Calculated properties

Task: estimate the r²SCAN result for Lu substituting for Ti in rock-salt TiN [Fm-3m] (1 in 16).
Answer: ΔE_sub 0.56 eV

Q: What does vdW-DF3-opt2 give for TiMo3S5Se3 [Cm]?
A: The DOS within ~0.4 eV of EF is 0.331 states/eV per atom.